NdNiGe2 (Cmcm)
functional: r2SCAN
Nd 5d orbital occupancy per atom: 2.3
occupied Nd 5d band center relative to the Fermi level: -2.69 eV
Ni 3d orbital occupancy per atom: 8.9
occupied Ni 3d band center relative to the Fermi level: -2.28 eV
Ge 4s orbital occupancy per atom: 1.4
occupied Ge 4s band center relative to the Fermi level: -9.03 eV

La3RhGa (C2/m)
functional: r2SCAN
La 5d orbital occupancy per atom: 2.2
occupied La 5d band center relative to the Fermi level: -1.70 eV
La 4f orbital occupancy per atom: 0.2
occupied La 4f band center relative to the Fermi level: -1.54 eV
Rh 4d orbital occupancy per atom: 8.3
occupied Rh 4d band center relative to the Fermi level: -2.77 eV

C16H13BF2O3 (P-1)
functional: r²SCAN+rVV10
C 2p orbital occupancy per atom: 2.8
occupied C 2p band center relative to the valence band maximum: -5.01 eV
H 1s orbital occupancy per atom: 0.7
occupied H 1s band center relative to the valence band maximum: -5.83 eV
B 2p orbital occupancy per atom: 0.9
occupied B 2p band center relative to the valence band maximum: -7.63 eV

TaMnFeAl (F-43m)
functional: r2SCAN
Al 3p orbital occupancy per atom: 2.7
occupied Al 3p band center relative to the Fermi level: -3.40 eV

NpNiAsN (P4/nmm)
functional: r2SCAN
Np 6d orbital occupancy per atom: 1.9
occupied Np 6d band center relative to the Fermi level: -3.97 eV
Np 5f orbital occupancy per atom: 3.9
occupied Np 5f band center relative to the Fermi level: -1.19 eV
Ni 3d orbital occupancy per atom: 8.9
occupied Ni 3d band center relative to the Fermi level: -2.25 eV

La5RuAg (C2/c)
functional: r2SCAN
La 5d orbital occupancy per atom: 2.3
occupied La 5d band center relative to the Fermi level: -1.32 eV
La 4f orbital occupancy per atom: 0.1
occupied La 4f band center relative to the Fermi level: -1.38 eV
Ru 4d orbital occupancy per atom: 7.3
occupied Ru 4d band center relative to the Fermi level: -2.29 eV

LaRhCuZn (R3m)
functional: r2SCAN
La 5d orbital occupancy per atom: 2.3
occupied La 5d band center relative to the Fermi level: -2.32 eV
La 4f orbital occupancy per atom: 0.2
occupied La 4f band center relative to the Fermi level: -1.93 eV
Rh 4d orbital occupancy per atom: 8.6
occupied Rh 4d band center relative to the Fermi level: -2.24 eV

Ti5Co4Zn (P4/mmm)
functional: r2SCAN
Ti 3d orbital occupancy per atom: 3.0
occupied Ti 3d band center relative to the Fermi level: -2.12 eV
Co 3d orbital occupancy per atom: 7.8
occupied Co 3d band center relative to the Fermi level: -2.63 eV
Zn 3d orbital occupancy per atom: 9.9
occupied Zn 3d band center relative to the Fermi level: -7.34 eV

Tl2NpO2F4 (C2/m)
functional: r²SCAN+U
Tl 6s orbital occupancy per atom: 1.8
occupied Tl 6s band center relative to the valence band maximum: -2.02 eV
Tl 6p orbital occupancy per atom: 0.4
occupied Tl 6p band center relative to the valence band maximum: -3.26 eV
Np 6d orbital occupancy per atom: 1.6
occupied Np 6d band center relative to the valence band maximum: -3.64 eV

Ga2Al3O8 (C2/m)
functional: r2SCAN
O 2p orbital occupancy per atom: 5.0
occupied O 2p band center relative to the Fermi level: -2.86 eV

Fe3CrSn2(PO4)6 (R3)
functional: r²SCAN+U
Fe 3d orbital occupancy per atom: 5.6
occupied Fe 3d band center relative to the valence band maximum: -7.32 eV
Cr 3d orbital occupancy per atom: 4.0
occupied Cr 3d band center relative to the valence band maximum: -3.07 eV
Sn 5s orbital occupancy per atom: 1.3
occupied Sn 5s band center relative to the valence band maximum: -4.90 eV

PrRuSn (Pnma)
functional: r2SCAN
Sn 5p orbital occupancy per atom: 2.6
occupied Sn 5p band center relative to the Fermi level: -2.69 eV

Ni4Cu5 (I4/mmm)
functional: r2SCAN
Ni 3d orbital occupancy per atom: 8.9
occupied Ni 3d band center relative to the Fermi level: -1.79 eV
Cu 3d orbital occupancy per atom: 9.8
occupied Cu 3d band center relative to the Fermi level: -2.94 eV

Ba2In15Sn2 (R-3m)
functional: r2SCAN
Sn 5s orbital occupancy per atom: 1.7
occupied Sn 5s band center relative to the Fermi level: -6.30 eV
Sn 5p orbital occupancy per atom: 2.3
occupied Sn 5p band center relative to the Fermi level: -2.89 eV

BiSn2Te3 (Immm)
functional: r²SCAN+rVV10
Bi 6s orbital occupancy per atom: 2.0
occupied Bi 6s band center relative to the Fermi level: -11.44 eV
Bi 6p orbital occupancy per atom: 2.8
occupied Bi 6p band center relative to the Fermi level: -3.58 eV
Sn 5s orbital occupancy per atom: 1.9
occupied Sn 5s band center relative to the Fermi level: -6.79 eV

Ba3SmInS6 (R-3c)
functional: r²SCAN+rVV10
Ba 5p orbital occupancy per atom: 6.0
occupied Ba 5p band center relative to the valence band maximum: -11.75 eV
Sm 5d orbital occupancy per atom: 1.8
In 5s orbital occupancy per atom: 0.9
occupied In 5s band center relative to the valence band maximum: -5.89 eV
In 5p orbital occupancy per atom: 1.6

Mg5PdPb (P4/mmm)
functional: r2SCAN
Pd 4d orbital occupancy per atom: 9.7
occupied Pd 4d band center relative to the Fermi level: -3.41 eV
Pb 6s orbital occupancy per atom: 1.9
occupied Pb 6s band center relative to the Fermi level: -8.96 eV
Pb 6p orbital occupancy per atom: 4.4
occupied Pb 6p band center relative to the Fermi level: -2.57 eV

Li(H2S)(SH) (C2/m)
functional: r²SCAN+rVV10
H 1s orbital occupancy per atom: 0.6
occupied H 1s band center relative to the valence band maximum: -5.41 eV
S 3p orbital occupancy per atom: 4.7
occupied S 3p band center relative to the valence band maximum: -2.17 eV

CaBiFe2O6 (I4mm)
functional: r²SCAN+U
O 2p orbital occupancy per atom: 5.1
occupied O 2p band center relative to the Fermi level: -2.83 eV

RbTbO2 (R-3m)
functional: r2SCAN
Rb 4p orbital occupancy per atom: 5.9
occupied Rb 4p band center relative to the valence band maximum: -9.97 eV
Tb 5d orbital occupancy per atom: 1.3
occupied Tb 5d band center relative to the valence band maximum: -1.57 eV
O 2p orbital occupancy per atom: 5.1
occupied O 2p band center relative to the valence band maximum: -1.02 eV

Li2MnNpO6 (P1)
functional: r²SCAN+U
O 2p orbital occupancy per atom: 4.7
occupied O 2p band center relative to the valence band maximum: -2.78 eV

Zr3NbAl2C2 (P3m1)
functional: r2SCAN
C 2p orbital occupancy per atom: 3.2
occupied C 2p band center relative to the Fermi level: -3.40 eV

Tl6I5Cl (C2/m)
functional: r²SCAN+rVV10
Tl 6s orbital occupancy per atom: 2.0
occupied Tl 6s band center relative to the valence band maximum: -4.18 eV
Tl 6p orbital occupancy per atom: 0.9
I 5p orbital occupancy per atom: 5.2
occupied I 5p band center relative to the valence band maximum: -1.68 eV
Cl 3p orbital occupancy per atom: 5.4

K5VO4F2 (Amm2)
functional: r2SCAN
F 2p orbital occupancy per atom: 5.8
occupied F 2p band center relative to the valence band maximum: -1.98 eV